At the HSEsol level, chalcopyrite AgGaSe2 (I-42d) shows a magnetic moment of 0.00 μB per atom.
At the r2SCAN level, Pr3HfSb5 (P63/mcm, hexagonal) shows a density of 7.96 g/cm³, an energy above competing phases of 26 meV/atom and a states at Fermi level of 0.36 per eV per atom.
According to r2SCAN, a Ba5Ta2O10(001) slab (Cmc21, orthorhombic) has a surface energy of 0.60 J/m².
At the r2SCAN level, an ordered ZnTe0.75S0.25(211) slab (P-43m, cubic) shows a surface energy of 0.47 J/m².
At the r2SCAN level, an In2GeS(211) slab (I-42d, tetragonal) shows a surface energy of 0.56 J/m².
According to r2SCAN, a double perovskite La2ZnTiO6(010) slab has a surface energy of 1.15 J/m².
At the r2SCAN+rVV10 level, Pr2Ga (Pnma, orthorhombic) shows a shear modulus of 19 GPa and a Young's modulus of 50 GPa.
At the r2SCAN level, B2 TiZn (Pm-3m, cubic) shows a volume of 15.2 Å³ per atom.
At the r2SCAN level, Mo3Cr (Fm-3m, cubic) shows a formation energy of 0.12 eV per atom.
At the PBEsol level, Y5Al2O2 (Imma, orthorhombic) shows a volume of 22.2 Å³ per atom.
At the HSE06 level, rock-salt SrTe (Fm-3m) shows a complexity factor of the holes in HSE06 of 1.8, a hole mass in HSE06, in the lightest direction of 0.52 mₑ, a hole mass in HSE06, in the heaviest direction of 0.52 mₑ, a least vertical distance from the holes' band to the next, near its edge, in HSE06 of 0.00 eV, an assured complexity factor of the holes in HSE06 of 1.8 and an assured density-of-states mass of the holes in HSE06 of 0.76 mₑ.
According to HSE06, Ag2HgGeSe2S2 (Pmn21, orthorhombic) has a calculated band gap of 0.83 eV.